First-principles data

According to PET-OMat-S (machine-learned potential), Ga₂InAu (P4/mmm) (remark: without LO-TO splitting) has a highest-frequency Γ mode without LO–TO splitting of 131 1/cm.